NiF(H2O)5²⁺ (aq), S = 1/2 state in an octahedral environment by ωB97M-V/SMD//B3LYP-D4 with no outer waters -> Wiberg bond order from Ni to F 0.53, lowest Wiberg bond order from Ni to water 0.24, highest Wiberg bond order from Ni to water 0.33